First-principles data

With DFT (r2SCAN), we obtain for an O atom (bonded to 1 In, 1 Ga and 1 Zn; 3.08 Å from the defect) at an O vacancy holding one H (charge -1; as H on metal; the missing O was bonded to 1 In, 1 Ga and 2 Zn; nearest metals Ga at 1.2 Å, Ga at 1.7 Å, Ga at 2.8 Å, Zn at 3.0 Å and In at 3.3 Å) in InGaZnO4 (amorphous, quench rate = 3 K/ps) (remark: such values missed their lab check; a learned potential made the glass; it may ionize in a larger cell; metals trap two of the electrons, and in HSE06 such forms are almost never as stable as charge +1) a ¹⁷O quadrupolar coupling constant C_Q of 5.29 MHz and an EFG asymmetry parameter η of 0.47.